* CaZr5N6 (C2/m): PET-MAD-S 1.6 (machine-learned potential) (remark: without LO-TO splitting) highest-frequency Γ mode without LO–TO splitting 532 cm-1
* tetragonal Bi1 Ga1 Ni5 (P4/mmm), neutral Bi-on-Ni antisite (Bi(Ni)) (12-fold site), 28-atom supercell, referenced to the pure elements: r²SCAN+rVV10 E_form 3.53 eV
* (010)-oriented monoclinic Al1 Cs6 Sb3 surface (P21/m), slab thickness = 6.4 Å: HSE06 hybrid DFT surface energy per unit area 0.18 J/m2
* Sc2Pd3Al (P-3m1): PET-OMat-S (machine-learned potential) stiffness matrix element C44 13.91 GPa, Poisson's ratio (Voigt–Reuss–Hill average) 0.406, aggregate compressional wave velocity VP 4.625 km/s, transverse sound velocity vt of the polycrystalline aggregate 1.840 km/s, Debye temperature (elastic) 241.7 K
* tetragonal Co2 Cu1 Ti2 (P4/mbm): r2SCAN meta-GGA V/N 13.0 Å^3/atom
* (11-20)-oriented hexagonal C1 Nb1 Ru1 Zr1 surface (P-6m2), slab thickness = 7.8 Å: r²SCAN+SOC (remark: doubtful: it includes the strain energy of another functional's geometry) surface energy per unit area 2.19 J/m2
* tetragonal Ag2 Mg1 Se4 Si1 (I-42m): SevenNet-l3i5 (machine-learned potential) Voigt–Reuss–Hill shear modulus 12.82 GPa, VRH-averaged elastic modulus E 35.36 GPa, stiffness matrix element C11 59.59 GPa, stiffness matrix element C12 45.33 GPa, stiffness matrix element C13 41.25 GPa, stiffness matrix element C33 64.00 GPa
* monoclinic tungsten diphosphide: HSE06 hybrid DFT (remark: doubtful: the average over energy may be far from the value at the Fermi level itself, and can even change the other way) density of states within about 0.4 eV of the Fermi energy 0.218 states/eV per atom
* orthorhombic SbSBr (antimony sulfide bromide) (Pnma), neutral Sb-on-S antisite (Sb(S)), 24-atom supercell, referenced to the pure elements: r²SCAN+D3(BJ) E_form 2.13 eV
* hexagonal C2 Sb1 Sc3 (P63/mmc), neutral Sc-on-Sb antisite (Sc(Sb)), 36-atom supercell, referenced to the pure elements: r²SCAN-L (remark: doubtful: it includes the strain energy of another functional's geometry) E_form 0.97 eV
* hexagonal As1 Pd1 Zr1 (P63/mmc), Ti replacing Zr (Ti(Zr)) (site 1 of 2), 1 out of 16: r2SCAN meta-GGA a-axis lattice constant 4.179 Å, cell length c 14.16 Å, average nearest-neighbor distance at the 14-coordinate dopant site 3.083 Å, per-atom volume change ΔV/V0 -0.529 %
* Hf3 Se2, neutral Hf vacancy (V(Hf)) (8-fold site) in a sheet, supercell size: 20 atoms, chemical potential limit: Hf-rich: N12 E_form 2.20 eV
* monoclinic Ag1 Cu1 La1 (C2/m): DFT (PBEsol) lowest ω_opt(Γ) (< 0 if imaginary) 62.38 cm-1
* tetragonal Mg1 Rh3 V2 (P4/mmm): SG4 (remark: doubtful: it includes the strain energy of another functional's geometry) ΔHf -0.39 eV/atom
* cubic Bi3 Y4 (I-43d), neutral interstitial Bi (Bi(i)), 28-atom supercell: DFT-LDA density of states within about 0.4 eV of the Fermi energy 0.802 states/eV per atom
* (110)-oriented monoclinic Br4 Cl2 Ir1 K2 surface (C2/m), slab thickness = 11.5 Å: MGGAC E_vac − E_VBM 6.65 eV